DFT results

When a neutral Nb vacancy (Vac_Nb) in NbVRu2 (space group P4/mmm, #123) (supercell size: 32 atoms, reference: pure elements) is calculated with BLYP (remark: doubtful: it includes the strain energy of another functional's geometry), the E_f is 1.3 eV.